Relaxed structures from a DFT study of a regular Si-N bond near the interface of Si4O5N2 on Si(001)

They can include metastable forms and reference structures, such as a clean host or a free molecule. Learned potentials proposed many of the starting structures, and made any amorphous part.

A reaction's end (H8N22O54Si154), relaxed in HSE06:
238
Lattice="11.5491 0 0 0 11.5491 0 -0.5436 -0.5228 28.8671" pbc="T T T"
O 10.923 7.281 0.177
O 0.399 11.36 0.328
O 3.308 11.33 0.353
Si 10.308 11.424 0.533
Si 9.312 3.836 0.564
O 5.149 6.041 0.61
Si 4.949 11.264 0.644
Si 2.203 3.568 0.661
Si 4.574 7.55 0.683
Si 5.189 3.296 0.832
Si 9.482 7.452 1.012
Si 2.277 7.593 1.049
Si 1.851 11.36 1.142
Si 9.577 1.797 1.83
O 5.563 8.083 1.861
Si 5.473 5.247 2.046
Si 1.808 5.527 2.042
Si 9.568 9.582 1.978
Si 5.493 1.472 2.143
Si 1.851 1.839 2.243
Si 9.395 5.514 2.224
Si 5.544 9.674 2.301
Si 1.825 9.433 2.401
Si 7.595 1.729 3.267
Si 11.367 1.87 3.423
Si 7.404 5.606 3.413
Si 11.413 5.564 3.434
Si 7.63 9.659 3.397
Si 3.66 5.571 3.519
Si 11.348 9.463 3.532
Si 3.71 1.736 3.639
Si 3.7 9.579 3.752
Si 7.51 3.657 4.732
Si 7.513 7.613 4.701
Si 7.597 -0.057 4.82
Si 11.367 7.502 4.819
Si 11.376 11.459 4.791
Si 3.714 3.696 4.921
Si 11.39 3.713 4.866
Si 3.711 7.524 4.88
Si 3.656 -0.087 5.06
Si 9.418 7.538 6.136
Si 5.676 -0.11 6.222
Si 9.489 -0.095 6.195
Si 1.759 3.693 6.235
Si 5.663 3.684 6.212
Si 9.424 3.709 6.162
Si 1.748 7.542 6.188
Si 5.658 7.565 6.181
Si 1.68 -0.103 6.256
Si 5.667 5.637 7.545
Si 9.431 5.636 7.537
Si 1.726 9.485 7.532
Si 5.636 9.492 7.545
Si 9.457 9.487 7.505
Si 1.737 1.794 7.609
Si 5.65 1.784 7.587
Si 9.468 1.805 7.57
Si 1.759 5.636 7.574
Si 3.701 1.776 8.901
Si 7.555 1.775 8.944
Si 3.716 5.643 8.902
Si 7.548 5.641 8.945
Si 11.367 5.64 8.916
Si 3.67 9.509 8.863
Si 7.553 9.501 8.905
Si 11.373 9.497 8.893
Si 11.379 1.794 8.953
Si 3.705 3.693 10.248
Si 3.681 7.602 10.237
Si -0.157 -0.149 10.299
Si 3.689 -0.14 10.255
Si 7.542 -0.147 10.312
Si -0.159 3.71 10.288
Si 7.541 3.698 10.276
Si -0.158 7.597 10.253
Si 7.548 7.593 10.272
Si 1.797 -0.135 11.648
Si 5.581 -0.143 11.649
Si 1.793 3.683 11.62
Si 5.613 3.69 11.621
Si 9.457 3.666 11.617
Si 1.766 7.572 11.626
Si 9.484 7.626 11.611
Si 5.598 7.654 11.597
Si 9.474 -0.142 11.67
Si 9.513 5.644 12.833
Si 5.56 5.69 12.846
Si 1.775 5.61 12.948
Si 1.767 1.781 13.035
Si 5.588 1.771 13.016
Si 9.454 1.774 13.041
Si 1.847 9.493 13.013
Si 5.62 9.526 13.073
Si 9.463 9.507 13.059
Si 7.548 5.781 14.028
Si -0.186 5.506 14.25
Si 3.709 5.674 14.301
Si -0.09 9.509 14.322
Si 7.505 1.735 14.388
Si -0.166 1.765 14.41
Si 3.685 1.814 14.422
Si 3.723 9.437 14.494
Si 7.542 9.63 14.471
Si 7.383 3.892 15.306
Si 0.011 7.488 15.461
Si 7.539 7.563 15.543
Si 3.602 3.807 15.732
Si -0.169 -0.179 15.763
Si 3.709 -0.128 15.77
Si -0.292 3.662 15.818
Si 3.781 7.461 15.876
Si 7.606 -0.059 16.037
H 9.614 5.724 16.474
Si 9.586 7.227 16.59
Si 5.63 4.42 16.756
Si 9.021 3.574 16.872
Si 1.729 6.87 16.935
Si 1.748 0.172 17.015
H 1.776 1.67 17.049
Si 5.834 6.769 16.957
Si 1.686 4.358 17.056
Si 5.524 -0.131 17.27
Si 9.677 -0.131 17.42
O 8.069 2.266 17.482
O 5.299 10.034 18.175
O 6.047 3.828 18.259
N 9.128 4.434 18.326
N 9.63 7.42 18.308
O 1.403 7.771 18.275
O 9.637 10.041 18.296
N 5.529 1.236 18.398
O 10.171 1.01 18.534
Si 6.797 2.41 18.488
O 1.924 3.687 18.546
O 6.332 6.891 18.522
Si 9.672 5.87 19.022
H 8.758 3.899 19.104
Si 9.414 8.809 19.323
Si 1.821 -0.108 19.353
O -0.352 5.593 19.494
N 3.523 -0.172 19.635
O 3.444 8.605 19.609
Si 4.423 9.896 19.557
Si 1.842 8.32 19.724
Si 4.473 1.261 19.781
N 1.001 1.433 19.931
Si 7.166 7.1 19.902
N 7.815 8.711 19.922
Si 10.829 1.228 20.023
O 7.385 2.264 19.988
Si 1.869 3.003 20.02
N 1.198 9.933 20.048
N 8.531 6.068 20.265
N 3.428 2.473 20.553
O 10.415 8.905 20.654
O 7.571 -0.289 20.799
O 1.428 7.086 20.764
O 5.449 9.71 20.789
O 10.58 -0.115 20.878
O 10.114 2.402 20.891
Si 0.473 5.717 20.868
O 1.294 4.262 20.978
H 6.163 6.952 20.962
Si 7.054 9.749 21.03
Si -0.107 10.101 21.149
Si 7.027 1.194 21.179
N 5.349 1.161 21.303
Si 9.041 5.682 21.824
H 2.919 0.475 22.093
Si 3.866 1.59 22.062
N 10.781 5.883 22.089
O 8.678 4.153 22.198
Si 9.241 2.651 22.258
O 7.934 1.7 22.411
O 7.37 9.239 22.55
O 8.073 6.639 22.695
O 0.517 10.307 22.653
Si 7.223 7.836 23.346
O 5.629 7.49 23.39
O 3.946 2.033 23.628
O 10.133 2.414 23.57
H 1.293 4.766 23.761
Si 10.979 6.171 23.77
O 10.79 7.752 24.12
Si 0.995 10.869 24.135
N 0.881 5.478 24.346
O 2.491 -0.055 24.355
H 7.073 4.41 24.355
O 3.224 8.102 24.368
O 9.66 5.541 24.495
O 0.028 0.529 24.579
Si 4.707 7.538 24.717
Si 3.571 1.04 24.906
Si 10.488 1.653 24.945
N 7.82 7.783 24.952
N 0.878 9.489 25.135
N 7.118 4.974 25.189
Si 8.385 6.117 25.326
O 4.894 0.264 25.427
O 4.62 6.048 25.387
Si 10.908 8.764 25.385
O 9.786 9.914 25.49
O 9.223 0.921 25.64
Si 2.194 8.511 25.571
N 5.368 8.642 25.856
O 11.039 2.767 25.967
Si 1.36 5.561 25.998
O 3.043 1.976 26.116
Si 7.047 8.853 26.072
N 7.266 10.572 26.052
Si 5.745 5.166 26.187
O 1.818 7.088 26.253
Si 8.897 11.023 26.285
O 2.487 4.485 26.418
Si 5.914 -0.067 26.664
O 2.948 9.394 26.68
N 5.104 3.694 26.807
O 10.909 7.921 26.757
Si 3.413 3.297 27.018
N 0.001 5.253 27.016
N 8.875 6.191 26.951
Si 4.44 9.121 27.203
O 6.465 1.316 27.3
Si -0.395 3.607 27.34
O 6.305 6.048 27.44
Si 10.466 6.515 27.441
O 7.444 8.4 27.584
Si 6.073 2.765 27.94
N 5.089 10.559 27.9
O 9.216 11.022 27.876
Si 7.635 6.816 27.962
O 0.712 2.846 28.223
O 9.866 3.566 28.277
O 4.362 7.917 28.258
O 7.422 3.437 28.514
H 1.217 7.304 28.559
N 3.19 2.99 28.729
